Calculated properties

B2 KF, bromine at the fluorine position (BrF), 1 in 16 | MS2 (remark: doubtful: it includes the strain energy of another functional's geometry) | substitution energy 2.75 eV
La₂PdAu₃Ge₄ (P-4m2, tetragonal), gallium at the germanium position (GaGe) (site 2 of 3), 1 in 16 | PET-OMAD-S (machine-learned potential) | substitution energy -0.28 eV
Pt₃NiSe₈ (R-3m, rhombohedral), gold at the platinum position (AuPt), 1 in 12 | HSE (remark: doubtful: it includes the strain energy of another functional's geometry) | substitution energy 2.44 eV
CaRhN (P4/mmm), Cl substituting for N, 1 in 8 | MS0 (remark: doubtful: it includes the strain energy of another functional's geometry) | substitution energy 0.99 eV
Y2CdGe2 (P4/mbm), Ga substituting for Cd, 1 in 6 | GGA-PBEsol | substitution energy 0.03 eV
cubic Sc₂O₃, strontium at the scandium position (SrSc) (site 1 of 2), 1 in 16 | r²SCAN | substitution energy 5.43 eV
Y3Sc2InN6 (C2/m), Zr substituting for Y (site 1 of 2), 1 in 9 | r2SCAN+SOC | substitution energy -0.39 eV
chalcopyrite CuGaS$_{2}$ (I-42d), B on the Cu site, 1 in 8 | r2SCAN+rVV10 | substitution energy 3.79 eV
wurtzite-stannite Cu₂CdSiS₄, arsenic at the copper position (AsCu), 1 in 8 | MACE-MPA-0 (machine-learned potential) | substitution energy 2.43 eV
Ge₉Si₅ (Cm, monoclinic), tin at the silicon position (SnSi) (site 2 of 5), 1 in 15 | r2SCAN+SOC (remark: doubtful: it includes the strain energy of another functional's geometry) | substitution energy 0.31 eV
W₃MoCrN₅ (P3m1, trigonal), tantalum at the tungsten position (TaW) (site 2 of 3), 1 in 12 | MS-PBEl (remark: doubtful: it includes the strain energy of another functional's geometry) | substitution energy -2.33 eV
GaAl2N2As (P3m1), Zn substituting for Al (site 3 of 4), 1 in 16 | GGA-PBEsol (remark: doubtful) | substitution energy 1.02 eV
La₅Sn₃I (P6₃/mcm, hexagonal), selenium at the iodine position (SeI), 1 in 4 | PET-MAD-S 1.6 (machine-learned potential) | substitution energy -1.64 eV
BaMgPt₂In (I-4m2, tetragonal), cadmium at the indium position (CdIn), 1 in 5 | r2SCAN+SOC | substitution energy 0.49 eV
Y₃Ag₂Al₇ (C2/m, monoclinic), nickel at the aluminum position (NiAl) (6-fold site), 1 in 21 | r2SCAN+rVV10 (remark: doubtful: it includes the strain energy of another functional's geometry) | substitution energy 0.06 eV
In4TeS3 (Pm), Bi substituting for Te, 1 in 4 | PET-OMAD-S (machine-learned potential) (remark: doubtful: it relaxed to a cell whose proportions differ from the given one's by over 8%) | substitution energy 1.29 eV
trigonal silver fulminate (AgNCO), mercury at the silver position (HgAg), 1 in 6 | DFT-LDA (remark: doubtful: it includes the strain energy of another functional's geometry) | substitution energy 0.83 eV
La₅Ru₃Ga₂ (I2₁3, cubic), tin at the gallium position (SnGa), 1 in 8 | vdW-DF2 (remark: doubtful: it includes the strain energy of another functional's geometry) | substitution energy -0.02 eV
HfTiCu₂Ge₄ (P4mm, tetragonal), zirconium at the titanium position (ZrTi), 1 in 4 | PET-MAD-S 1.6 (machine-learned potential) | substitution energy -0.65 eV
Hf₂CrN₃ (P-3m1, trigonal), iron at the chromium position (FeCr), 1 in 8 | MACE-MPA-0 (machine-learned potential) | substitution energy 0.65 eV
θ-MnN, chromium at the manganese position (CrMn), 1 in 16 | MACE-MPA-0 (machine-learned potential) (remark: doubtful) | substitution energy 0.01 eV
Hg₆SSe₂Te₃ (P1, triclinic), phosphorus at the tellurium position (PTe) (site 1 of 3), 1 in 9 | MS-B86bl (remark: doubtful: it includes the strain energy of another functional's geometry) | substitution energy 1.09 eV
Ti5Ta3N4 (P4mm), Nb substituting for Ti (site 1 of 5), 1 in 20 | r²SCAN | substitution energy 0.30 eV
Ti₅S₄ (I4/m, tetragonal), chlorine at the sulfur position (ClS), 1 in 12 | SOGGA (remark: doubtful: it includes the strain energy of another functional's geometry) | substitution energy 1.17 eV